Simulation summary

1. BaGa2Ir2 in Fddd, No. 70: r2SCAN meta-GGA elastic constant (C11) 95.7 GPa, elastic constant (C12) 71.3 GPa, elastic constant (C13) 69.7 GPa, elastic constant (C22) 176 GPa, elastic constant (C23) 95.9 GPa, elastic constant (C33) 150 GPa
2. Pd8Si in I4/mmm: r2SCAN meta-GGA (remark: elastically unstable) elastic constant (C11) 272 GPa, elastic constant (C12) 124 GPa, elastic constant (C13) 180 GPa, elastic constant (C33) 205 GPa, elastic constant (C44) 63.2 GPa, elastic constant (C66) -5.2 GPa
3. K2Th(AsO4)2 in P21/c: r2SCAN meta-GGA elastic constant (C44) 23.2 GPa, elastic constant (C55) 23.4 GPa, elastic constant (C66) 41.8 GPa, elastic constant (C15) 8.0 GPa, elastic constant (C25) 3.0 GPa, elastic constant (C35) 0.1 GPa
4. GdPPd in P6_3/mmc, No. 194: r2SCAN meta-GGA elastic constant (C11) 221 GPa, elastic constant (C12) 114 GPa, elastic constant (C13) 76.0 GPa, elastic constant (C33) 147 GPa, elastic constant (C44) 44.1 GPa